- diffusion of the pair of substitutional Zn and a vacancy on Ru sites along the Σ5 (310)[001] symmetric tilt grain boundary in CsCl-type RuAl: GGA-PBEsol (remark: not checked against measurements) segregation energy relative to the same defect in bulk RuAl (negative = favourable) -1.44 eV
- diffusion of the interstitial O along the coincidence interface of RuAl(110) with Ta-terminated WC-type TaN(0001), matched at 6:10 surface cells, rotated by 24.7°, TaN strained by 1.6% and -0.5%: GGA-PBEsol (remark: the same calculation in r2SCAN missed its lab check; an idealized interface) segregation energy relative to the same defect in bulk RuAl (negative = favourable) -1.88 eV